DFT results

## CsPrS2 (R-3m)
HSE06 results
theoretical energy band gap: 0.00 eV

## CaLa4Ag5 (No. 123), neutral calcium antisite on the lanthanum site (site 1 of 2), 40-atom simulation cell, with respect to the elemental phases
r2SCAN results
defect formation enthalpy ΔHf: -0.03 eV

## SrV3O7 (No. 59), substitutional iron on the vanadium site (10-fold site), site fraction 1/12
PBEsol results
ΔE_sub: 3.61 eV

## ScNbP (Pnma)
optPBE-vdW results
near-Fermi-level density of states (DOS, window half-width ≈ 0.4 eV): 0.501 states/eV per atom

## Sn3SiGe (No. 74)
HSE06 results
formation energy per atom: 0.12 eV/atom

## TaPt2SSe5 (Cm), sheet, 1 layer
HSE06+D3(BJ) results
remark: doubtful
vacuum work function: 4.38 eV

## (110)-oriented Ti2InGa surface (No. 123), thickness t = 4.1 Å
r2SCAN results
mean nearest-neighbor separation: 2.808 angstrom
extent of the slab's atomic coordinates along the surface normal: 2.232 angstrom
shortest interatomic distance: 2.734 angstrom

## Cs4KCuBi2 (R-3m)
HSE06 results
average volume per atom: 46.7 Å3/atom

## (010)-oriented SnGeSeTe surface (No. 160), thickness t = 8.3 Å
r2SCAN results
theoretical Eg^dir: 0.902 eV

## tetragonal Fe2B
PBEsol+DMFT results
maximum dynamically screened moment of a d shell in the paramagnetic state: 1.070 Bohr magnetons
largest instantaneous d-shell magnetic moment: 2.022 Bohr magnetons

## Mg5Rh4Ga2 (P-1), (001) surface, 7.5 Å film
optB86b-vdW results
vacuum work function: 3.98 eV

## La2Pd4Sb3As (P-4m2), neutral Sb-on-Pd antisite (site 3 of 3), 30-atom cell, from the pure elements
r2SCAN results
defect formation enthalpy ΔHf: 3.09 eV

## Sc6CuTe2 (P-62m), neutral Cu-on-Te antisite, 27-atom cell, from the pure elements
PET-OMAD-S (machine-learned potential) results
defect formation enthalpy ΔHf: 2.93 eV

## Fr3MnO4 (Imm2), N substituting for O (6-fold site), 1 in 16
PBEsol results
total spin magnetic moment of the cell: 7 Bohr magnetons
largest single-site spin moment (m_max): 1.442 Bohr magnetons

## Ba3Au2Zn2P4 (No. 164), neutral phosphorus antisite on the gold site, 33 atoms/cell
OFR2 results
near-Fermi-level density of states (DOS, window half-width ≈ 0.4 eV): 0.183 states/eV per atom

## CaZrCu2 (P4/mmm), neutral Ca-on-Zr antisite, 32-atom cell
vdW-DF2 results
near-Fermi-level density of states (DOS, window half-width ≈ 0.4 eV): 0.766 states/eV per atom

## RbO8 (No. 12), neutral oxygen vacancy (3-fold site), 36 atoms/cell
PBEsol results
average outward movement of the atoms coordinating the defect site: 0.041 angstrom
largest atomic shift in the host crystal: 0.395 angstrom

## Cd2HgTe3 (C2), V substituting for Cd, 25% V
AM05+U results
remark: doubtful: the moment doesn't fit the electron count, so bands are partly filled on this k-mesh
total spin magnetic moment of the cell: 2.792 Bohr magnetons
largest single-site spin moment (m_max): 2.602 Bohr magnetons

## Nb10Ge7 (P-31m), (10-11) surface, 8.4 Å film
HSE12s results
vacuum work function: 3.86 eV

## Nb2CuAl3 (No. 194)
rev-vdW-DF2 results
formation energy per atom: -0.41 eV/atom

## VNbO4 (No. 119), substitutional tin on the niobium site, with 20% tin
r2SCAN results
a: 3.865 angstrom
c-axis lattice parameter: 9.803 angstrom
average distance from the dopant site to its 6 nearest neighbors: 2.044 angstrom
relative change in mean atomic volume: 0.616 %

## Ti3RePd10Cu2 (Pmmm)
BEEF-vdW results
remark: doubtful: it includes the strain energy of another functional's geometry
mixing enthalpy with respect to I4/mmm Ti2Pd5Cu and I4/mmm Re2Pd5Cu: -3.671 meV/atom

## In3Ga2P4Sb (P1), neutral Ga-on-Sb antisite, 40-atom cell, from the pure elements
HSE06 results
remark: doubtful: it includes the strain energy of another functional's geometry
defect formation enthalpy ΔHf: 1.90 eV

## Li2Ba2BiSb (No. 74)
r2SCAN results
average volume per atom: 32.0 Å3/atom

## W4C3Si (No. 194)
r2SCAN results
a: 3.082 angstrom
c-axis lattice parameter: 22.51 angstrom

## FePd7 (No. 225)
r²SCAN+rVV10 results
near-Fermi-level density of states (DOS, window half-width ≈ 0.4 eV): 0.973 states/eV per atom
DOS spin polarization near EF: -48.99 %
largest single-site spin moment (m_max): 3.624 Bohr magnetons

## NaSr4B3N6 (No. 229), neutral boron antisite on the nitrogen site, 28 atoms/cell
r2SCAN results
total spin magnetic moment of the cell: 2 Bohr magnetons
largest single-site spin moment (m_max): 0.334 Bohr magnetons

## BaPdTe, thin film exposing the (110) face, about 11 Å thick, orientation given in the ordered crystal's axes, with strontium in place of the outermost barium
PBEsol results
theoretical Eg^dir: 0.528 eV

## Ba2Sb2As3P (No. 1)
MACE-MPA-0 (machine-learned potential) results
arithmetic mean of the Voigt and Reuss shear moduli: 14.74 GPa
E_Hill: 38.04 GPa
max. Γ phonon freq. (computed cell): 257.8 cm^-1
mixing enthalpy with respect to C2/m BaSbAs2 and C2/m BaSbP2: 7.514 meV/atom
VRH Poisson's ratio: 0.291
longitudinal acoustic velocity (polycrystalline average): 3.070 km/s

## SnGeSi4C4 (No. 8)
HSE06 results
theoretical energy band gap: 0.00 eV

## Nb5TaGe4 (No. 83)
r2SCAN results
ρ: 9.332 g/cc
mean nearest-neighbor separation: 2.609 angstrom
a: 6.842 angstrom
c-axis lattice parameter: 3.557 angstrom
average bond length from Nb to its 4 closest atoms: 2.673 angstrom

## Mg5In (R32), (10-10) surface, 7.9 Å film
HSE06 results
theoretical energy band gap: 0.00 eV